Calculated properties

aqueous oxidation of the Ge-Ge bond of GeH2(GeH3)-GeH3 (a cluster model of germanium) by peracetic acid with HF, microsolvated by 3 additional waters, 1 M etchant with its components preassociated, oxidation in a single step | ωB97M-V/SMD//B3LYP-D4 (remark: this method missed its lab check; probably too high, as this functional overestimates saddles with a long O-O bond) | electronic energy of the transition state relative to the separated reactants (2 Ge-O bonds form, Ge-Ge breaks, O-O breaks and H transfer): 109.0 kJ/mol
aqueous cleavage of the Si-O bond of Si(CH3)2(OSi(CH3)3)-OSi(CH3)3 by acid hydrolysis with H3O⁺, with 3 extra water molecules treated explicitly, 1 mol L⁻¹ etchant, direct pathway involving no adduct | ωB97M-V/SMD//B3LYP-D4 (remark: this method missed its lab check; the vibrations don't confirm a saddle; probably too high, as the hydronium must stay beside the bond) | electronic energy of the transition state relative to the separated reactants (Si-O forms, Si-O breaks and H transfer): 21.3 kJ/mol
aqueous oxidation of the Si-H bond of SiH(SiH3)2-H (a cluster model of silicon) by H2O2 with HF, microsolvated by 3 additional waters, 1 M etchant with its components preassociated, oxidation in a single step | ωB97M-V/SMD//B3LYP-D4 (remark: this method missed its lab check; probably too high, as this functional overestimates saddles with a long O-O bond) | electronic energy of the transition state relative to the separated reactants (Si-O forms, H-O forms, Si-H breaks, O-O breaks and 2 H transfers): 130.0 kJ/mol
the aqueous oxidation of the Ge-H bond of GeH(GeH3)2-H (a cluster model of germanium) by H2O2, no further explicit waters, etchant at 1 mol/L, one-step oxidation | ωB97M-V/SMD//B3LYP-D4 (remark: this method missed its lab check; a closed shell was kept, though an open one is lower; probably too high, as this functional overestimates saddles with a long O-O bond) | electronic energy of the transition state relative to the separated reactants (Ge-O forms, H-O forms, Ge-H breaks, O-O breaks and H transfer): 137.5 kJ/mol
aqueous Ge–H oxidation of Ge, modeled by the cluster GeH(GeH<sub>3</sub>)<sub>2</sub>-H, with HO<sub>2</sub>⁻ as the oxidizing agent, one-step oxidation, [etchant] = 1 M, 4 extra explicit H2O | ωB97M-V/SMD//B3LYP-D4 (remark: this method missed its lab check; probably too high, as this functional overestimates saddles with a long O-O bond) | electronic energy of the transition state relative to the separated reactants (Ge-O forms, H-O forms, Ge-H breaks and O-O breaks): 86.5 kJ/mol
Br<sub>2</sub>-mediated oxidation of the silicon model compound SiH(SiH<sub>3</sub>)<sub>2</sub>–H at the Si–H bond in aqueous solution, one-step oxidation, [etchant] = 1 M, 3 extra explicit H2O | ωB97M-V/SMD//B3LYP-D4 (remark: this method missed its lab check; no saddle was found, so a constrained structure stands in for it) | electronic energy of the transition state relative to the separated reactants (Si-O forms, H-Br forms, Si-H breaks, Br-Br breaks and H transfer): -9.0 kJ/mol